Computed values

When asymmetric Σ23 high-angle grain boundary of bcc Mo, (5 $\bar{1}$4 3)/($\bar{5}$ $\bar{1}$3 6), 40.5°, hosting an C interstitial (rank 25 among 82 sites, lowest MLIP energy first, solute density 0.66 nm⁻²) is calculated with r2SCAN + Landauer transport (remark: this method missed its lab check on pure metals' clean boundaries), the segregation-induced change in GB specific resistance is 0.070 fΩ m², the ASR (area-specific resistance) is 0.998 fΩ m², the 1 − T̄ for electrons incident from the (5 $\bar{1}$4 3) grain (T̄ = mean transmission probability) is 55.2 %, the 1 − T̄ for electrons incident from the ($\bar{5}$ $\bar{1}$3 6) grain (T̄ = mean transmission probability) is 54.5 % and the areal Landauer conductance is 0.5497 ×10¹⁵ S/m².
We ran LAK + Landauer transport on θ-CuAl$_{2}$ symmetric tilt grain boundary (101)[010] with substitutional W on Cu sites (1.08 at/nm² of solute) (remark: the same calculation in r2SCAN missed its lab check on pure metals' clean boundaries; a lower structure of the clean boundary exists; may not be converged) and found that its segregation-induced change in GB specific resistance is 0.253 fΩ m², its ASR (area-specific resistance) is 0.930 fΩ m², its average probability of electron reflection is 47.1 % and its areal Landauer conductance is 0.5065 ×10¹⁵ S/m².
We ran PBEsol + Landauer transport on Zn at the Σ5 (310)[001] symmetric tilt grain boundary in fcc Cu (substituting for Cu, 1.24 solute atoms per nm²) (remark: the same calculation in r2SCAN missed its lab check on pure metals' clean boundaries; may not be converged) and found that its segregation-induced change in GB specific resistance is -0.016 fΩ m², its ASR (area-specific resistance) is 0.135 fΩ m², its average probability of electron reflection is 13.4 % and its areal Landauer conductance is 0.9938 ×10¹⁵ S/m².
We ran PBEsol + Landauer transport on O_i at the 52.2° Σ75 (3 $\bar{4}$ 0)/(2 $\bar{1}$1 10) asymmetric GB in NiAl (CsCl type) (rank 2 among 141 sites, lowest MLIP energy first, solute density 0.81 nm⁻²) (remark: the same calculation in r2SCAN missed its lab check on pure metals' clean boundaries; may depend on the cell's size; may not be converged) and found that its segregation-induced change in GB specific resistance is 0.090 fΩ m², its ASR (area-specific resistance) is 0.779 fΩ m², its 1 − T̄ for electrons incident from the (3 $\bar{4}$ 0) grain (T̄ = mean transmission probability) is 44.4 %, its 1 − T̄ for electrons incident from the (2 $\bar{1}$1 10) grain (T̄ = mean transmission probability) is 44.8 % and its areal Landauer conductance is 0.5727 ×10¹⁵ S/m².
When O interstitial at the asymmetric 70° (10 $\bar{6}$ $\bar{4}$ 1)/(8 $\bar{6}$ $\bar{2}$ $\bar{9}$) grain boundary in hcp Ru (rank 56 among 137 sites, lowest MLIP energy first, solute density 0.99 nm⁻²) is calculated with r2SCAN + Landauer transport (remark: this method missed its lab check on pure metals' clean boundaries), the segregation-induced change in GB specific resistance is 0.133 fΩ m², the ASR (area-specific resistance) is 0.893 fΩ m², the 1 − T̄ for electrons incident from the (10 $\bar{6}$ $\bar{4}$ 1) grain (T̄ = mean transmission probability) is 55.8 %, the 1 − T̄ for electrons incident from the (8 $\bar{6}$ $\bar{2}$ $\bar{9}$) grain (T̄ = mean transmission probability) is 61.1 % and the areal Landauer conductance is 0.6551 ×10¹⁵ S/m².
We ran r2SCAN + Landauer transport on W at the symmetric Σ11 (113)[1$\bar{1}$0] tilt GB in face-centered cubic Rh (substitutional at Rh site, 2.78 solute atoms/nm²) (remark: this method missed its lab check on pure metals' clean boundaries; the solute hardly binds there; the solute's site lies off the boundary plane; may not be converged) and found that its segregation-induced change in GB specific resistance is 0.118 fΩ m², its ASR (area-specific resistance) is 0.312 fΩ m², its average probability of electron reflection is 42.4 % and its areal Landauer conductance is 1.359 ×10¹⁵ S/m².
When Σ5 (210)[001] symmetric tilt grain boundary of Cu3Au-type Al$_{3}$Sc with substitutional Mg on Al sites (2.68 at/nm² of solute) is calculated with r2SCAN + Landauer transport (remark: this method missed its lab check on pure metals' clean boundaries; may not be converged), the segregation-induced change in GB specific resistance is 0.26 fΩ m², the ASR (area-specific resistance) is 1.79 fΩ m², the average probability of electron reflection is 50.8 % and the areal Landauer conductance is 0.2835 ×10¹⁵ S/m².
We ran LAK + Landauer transport on Si substituting for Ti at the (113) twin boundary in C54 TiSi2 (2.79 solute atoms per nm², with a the shortest axis and c the longest) (remark: the same calculation in r2SCAN missed its lab check on pure metals' clean boundaries; may not be converged) and found that its segregation-induced change in GB specific resistance is 0.61 fΩ m², its ASR (area-specific resistance) is 2.27 fΩ m², its average probability of electron reflection is 57.9 % and its areal Landauer conductance is 0.2546 ×10¹⁵ S/m².
When H at the asymmetric 60° grain boundary (-9 3 4)/(-5 -1 20) in C11b MoSi2 (lowest arrangement found, 3.32 solute atoms per nm²) is calculated with LAK + Landauer transport (remark: the same calculation in r2SCAN missed its lab check on pure metals' clean boundaries; the solute changed the boundary's structure; sensitive to the cell, as the crystal has few channels; may not be converged), the segregation-induced change in GB specific resistance is 15.4 fΩ m², the ASR (area-specific resistance) is 41.6 fΩ m², the 1 − T̄ for electrons incident from the ($\bar{9}$ 3 4) grain (T̄ = mean transmission probability) is 81.2 %, the 1 − T̄ for electrons incident from the ($\bar{5}$ $\bar{1}$ 20) grain (T̄ = mean transmission probability) is 83.6 % and the areal Landauer conductance is 0.01981 ×10¹⁵ S/m².
When S at the Σ5 [001] symmetric tilt grain boundary with (210) boundary plane in fcc Ir (substitutional at Ir site, 6.05 solute atoms/nm²) is calculated with PBEsol + SOC + Landauer transport (remark: the same calculation in r2SCAN missed its lab check on pure metals' clean boundaries; may not be converged), the segregation-induced change in GB specific resistance is 0.383 fΩ m², the ASR (area-specific resistance) is 0.880 fΩ m², the average probability of electron reflection is 63.3 % and the areal Landauer conductance is 0.7192 ×10¹⁵ S/m².